Computed values

r2SCAN+U gives Sr2La2CuMnO8 [#47] a V_zz(Sr) of -4.87 ×10²¹ V/m², a η of the EFG at Sr of 0.00, an unsigned quadrupole coupling constant (QCC) of Sr of 35.9 MHz, a highest pure quadrupole resonance frequency of strontium of 5.99 MHz, a V_zz(La) of -11.4 ×10²¹ V/m² and a η of the EFG at La of 0.02.
r2SCAN meta-GGA gives VW4Cr [P4/mmm] a V_zz(V) of 0.77 ×10²¹ V/m², a η of the EFG at V of 0.00, an unsigned quadrupole coupling constant (QCC) of V of 0.963 MHz, a highest pure quadrupole resonance frequency of vanadium of 0.206 MHz, a V_zz(Cr) of -0.98 ×10²¹ V/m² and a η of the EFG at Cr of 0.00.
r2SCAN+rVV10 gives C14H12CuN8S2 [#15] a V_zz(Cu) of -11.5 ×10²¹ V/m², a η of the EFG at Cu of 0.16, an unsigned quadrupole coupling constant (QCC) of Cu of 61.2 MHz, a highest pure quadrupole resonance frequency of copper of 30.7 MHz, a V_zz(S) of 20.8 ×10²¹ V/m² and a η of the EFG at S of 0.09.
r2SCAN+U+rVV10 predicts that C5H6N2NiO6 [#2] has a V_zz(Ni) of -3.08 ×10²¹ V/m², a η of the EFG at Ni of 0.86, an unsigned quadrupole coupling constant (QCC) of Ni of 12.0 MHz and a highest pure quadrupole resonance frequency of nickel of 6.72 MHz.
r2SCAN meta-GGA gives CuAuSb [#129] a V_zz(Sb) of -9.45 ×10²¹ V/m², a η of the EFG at Sb of 0.00, an unsigned quadrupole coupling constant (QCC) of Sb of 124 MHz and a highest pure quadrupole resonance frequency of antimony of 37.2 MHz.
r2SCAN+rVV10 predicts that K3ScP2 [#72] has a V_zz(Sc) of -3.01 ×10²¹ V/m², a η of the EFG at Sc of 0.28, an unsigned quadrupole coupling constant (QCC) of Sc of 16.0 MHz, a highest pure quadrupole resonance frequency of scandium of 3.40 MHz, a V_zz(P) of 2.08 ×10²¹ V/m² and a η of the EFG at P of 0.10.
r2SCAN+U predicts that KLiNpBr5 [#15] has a V_zz(K) of 1.91 ×10²¹ V/m², a η of the EFG at K of 0.32, an unsigned quadrupole coupling constant (QCC) of K of 2.78 MHz, a highest pure quadrupole resonance frequency of potassium of 1.41 MHz, a V_zz(Li) of 0.023 ×10²¹ V/m² and a η of the EFG at Li of 0.30.
r2SCAN meta-GGA gives NaAgC2 [#123] a V_zz(C) of -4.74 ×10²¹ V/m² and a η of the EFG at C of 0.00.
r2SCAN+rVV10 predicts that BaSrSiS4 [P21/m] has a V_zz(Ba) of 4.44 ×10²¹ V/m², a η of the EFG at Ba of 0.54, an unsigned quadrupole coupling constant (QCC) of Ba of 25.3 MHz, a highest pure quadrupole resonance frequency of barium of 13.3 MHz, a V_zz(Sr) of -4.16 ×10²¹ V/m² and a η of the EFG at Sr of 0.61.
r2SCAN meta-GGA predicts that Ti3Zn3C [#227] has a V_zz(Ti) of -7.43 ×10²¹ V/m², a η of the EFG at Ti of 0.13, an unsigned quadrupole coupling constant (QCC) of Ti of 44.4 MHz, a highest pure quadrupole resonance frequency of titanium of 9.49 MHz, a V_zz(C) of -0.27 ×10²¹ V/m² and a η of the EFG at C of 0.00.
r2SCAN meta-GGA predicts that FeNi5Pt6 [#65] has a V_zz(Fe) of -1.26 ×10²¹ V/m² and a η of the EFG at Fe of 0.55.
r2SCAN meta-GGA gives lithium aluminum disulfide (LiAlS2) [#33] a V_zz(Li) of 0.031 ×10²¹ V/m², a η of the EFG at Li of 0.72, an unsigned quadrupole coupling constant (QCC) of Li of 0.030 MHz, a highest pure quadrupole resonance frequency of lithium of 0.016 MHz, a V_zz(Al) of -0.168 ×10²¹ V/m² and a η of the EFG at Al of 0.43.
r2SCAN meta-GGA gives Y2Fe3Ir2B4 [Fmmm] a V_zz(Y) of -8.89 ×10²¹ V/m², a η of the EFG at Y of 0.05, a V_zz(B) of 0.80 ×10²¹ V/m², a η of the EFG at B of 0.49, an unsigned quadrupole coupling constant (QCC) of B of 0.781 MHz and a highest pure quadrupole resonance frequency of boron of 0.406 MHz.
r2SCAN meta-GGA predicts that HfTi2Ni3PdAs4 [Pm] has a V_zz(Hf) of -14.3 ×10²¹ V/m², a η of the EFG at Hf of 0.65, an unsigned quadrupole coupling constant (QCC) of Hf of 1162 MHz and a highest pure quadrupole resonance frequency of hafnium of 238 MHz.
r2SCAN meta-GGA predicts that potassium bromate (KBrO3) [#160] has a V_zz(K) of 0.61 ×10²¹ V/m², a η of the EFG at K of 0.00, an unsigned quadrupole coupling constant (QCC) of K of 0.885 MHz, a highest pure quadrupole resonance frequency of potassium of 0.442 MHz, a V_zz(Br) of -46.6 ×10²¹ V/m² and a η of the EFG at Br of 0.00.
r2SCAN meta-GGA gives NiIr4CuGa2 [#123] a V_zz(Ni) of 1.62 ×10²¹ V/m², a η of the EFG at Ni of 0.00, an unsigned quadrupole coupling constant (QCC) of Ni of 6.34 MHz, a highest pure quadrupole resonance frequency of nickel of 3.17 MHz, a V_zz(Cu) of 0.57 ×10²¹ V/m² and a η of the EFG at Cu of 0.00.
r2SCAN+rVV10 gives C26H30N8NiS4 [P-1] a V_zz(Ni) of -15.9 ×10²¹ V/m², a η of the EFG at Ni of 0.59, an unsigned quadrupole coupling constant (QCC) of Ni of 62.1 MHz and a highest pure quadrupole resonance frequency of nickel of 32.8 MHz.
r2SCAN meta-GGA predicts that YMg2Sn3 [#65] has a V_zz(Y) of -1.10 ×10²¹ V/m², a η of the EFG at Y of 0.87, a V_zz(Mg) of 0.22 ×10²¹ V/m², a η of the EFG at Mg of 0.63, an unsigned quadrupole coupling constant (QCC) of Mg of 1.08 MHz and a highest pure quadrupole resonance frequency of magnesium of 0.303 MHz.
r2SCAN+rVV10 predicts that Au3(AsF6)2F6 [#14] has a V_zz(As) of 9.00 ×10²¹ V/m², a η of the EFG at As of 0.21, an unsigned quadrupole coupling constant (QCC) of As of 67.7 MHz and a highest pure quadrupole resonance frequency of arsenic of 34.1 MHz.
r2SCAN+rVV10 predicts that PbUHfS6 [#163] has a V_zz(Pb) of -1.64 ×10²¹ V/m², a η of the EFG at Pb of 0.00, a V_zz(Hf) of -3.90 ×10²¹ V/m², a η of the EFG at Hf of 0.00, an unsigned quadrupole coupling constant (QCC) of Hf of 317 MHz and a highest pure quadrupole resonance frequency of hafnium of 68.0 MHz.
r2SCAN+rVV10 gives C24H16N2 [#2] a V_zz(N) of -7.77 ×10²¹ V/m², a η of the EFG at N of 0.09, an unsigned quadrupole coupling constant (QCC) of N of 3.84 MHz and a highest pure quadrupole resonance frequency of nitrogen of 2.97 MHz.
r2SCAN+U+rVV10 predicts that C3H7MnNO7 [P212121] has a V_zz(N) of 8.89 ×10²¹ V/m², a η of the EFG at N of 0.14, an unsigned quadrupole coupling constant (QCC) of N of 4.39 MHz, a highest pure quadrupole resonance frequency of nitrogen of 3.45 MHz, a V_zz(Mn) of -1.23 ×10²¹ V/m² and a η of the EFG at Mn of 0.49.
r2SCAN+rVV10 predicts that CsSrTaSe4 [P21/m] has a V_zz(Cs) of 3.66 ×10²¹ V/m², a η of the EFG at Cs of 0.53, an unsigned quadrupole coupling constant (QCC) of Cs of 0.303 MHz, a highest pure quadrupole resonance frequency of cesium of 0.063 MHz, a V_zz(Sr) of 3.85 ×10²¹ V/m² and a η of the EFG at Sr of 0.47.
r2SCAN meta-GGA gives MgZn4Sn [#216] a V_zz(Mg) of 0.00 ×10²¹ V/m², a V_zz(Zn) of -2.21 ×10²¹ V/m², a η of the EFG at Zn of 0.00, an unsigned quadrupole coupling constant (QCC) of Zn of 6.53 MHz, a highest pure quadrupole resonance frequency of zinc of 1.96 MHz and a V_zz(Sn) of 0.00 ×10²¹ V/m².
r2SCAN meta-GGA predicts that CaNiAl [#57] has a V_zz(Ca) of -2.92 ×10²¹ V/m², a η of the EFG at Ca of 0.20, an unsigned quadrupole coupling constant (QCC) of Ca of 2.88 MHz, a highest pure quadrupole resonance frequency of calcium of 0.615 MHz, a V_zz(Ni) of -2.14 ×10²¹ V/m² and a η of the EFG at Ni of 0.64.
r2SCAN meta-GGA predicts that Rh5Zn [#123] has a V_zz(Zn) of -2.40 ×10²¹ V/m², a η of the EFG at Zn of 0.00, an unsigned quadrupole coupling constant (QCC) of Zn of 7.07 MHz and a highest pure quadrupole resonance frequency of zinc of 2.12 MHz.
r2SCAN meta-GGA gives ordered Sr0.5Ca0.5Zn [#26] a V_zz(Sr) of -4.24 ×10²¹ V/m², a η of the EFG at Sr of 0.71, an unsigned quadrupole coupling constant (QCC) of Sr of 31.3 MHz, a highest pure quadrupole resonance frequency of strontium of 4.99 MHz, a V_zz(Ca) of 2.12 ×10²¹ V/m² and a η of the EFG at Ca of 0.82.
r2SCAN meta-GGA predicts that BiTiSbO6 [#149] has a V_zz(Bi) of -7.11 ×10²¹ V/m², a η of the EFG at Bi of 0.00, an unsigned quadrupole coupling constant (QCC) of Bi of 72.6 MHz, a highest pure quadrupole resonance frequency of bismuth of 12.1 MHz, a V_zz(Ti) of 1.76 ×10²¹ V/m² and a η of the EFG at Ti of 0.00.
r2SCAN meta-GGA predicts that CaMgZn17 [R3m] has a V_zz(Ca) of 0.41 ×10²¹ V/m², a η of the EFG at Ca of 0.00, an unsigned quadrupole coupling constant (QCC) of Ca of 0.409 MHz, a highest pure quadrupole resonance frequency of calcium of 0.088 MHz, a V_zz(Mg) of 0.29 ×10²¹ V/m² and a η of the EFG at Mg of 0.00.
r2SCAN meta-GGA predicts that Zr2Rh5GaB2 [P4/mbm] has a V_zz(Zr) of -4.44 ×10²¹ V/m², a η of the EFG at Zr of 0.50, an unsigned quadrupole coupling constant (QCC) of Zr of 18.9 MHz, a highest pure quadrupole resonance frequency of zirconium of 5.43 MHz, a V_zz(Ga) of 2.92 ×10²¹ V/m² and a η of the EFG at Ga of 0.00.
r2SCAN meta-GGA predicts that Li2SbAsS4 [Imma] has a V_zz(Sb) of -1.80 ×10²¹ V/m², a η of the EFG at Sb of 0.26, an unsigned quadrupole coupling constant (QCC) of Sb of 23.6 MHz, a highest pure quadrupole resonance frequency of antimony of 7.00 MHz, a V_zz(As) of -1.28 ×10²¹ V/m² and a η of the EFG at As of 0.58.
r2SCAN meta-GGA predicts that LiPaU2S4 [#10] has a V_zz(Li) of 0.02 ×10²¹ V/m².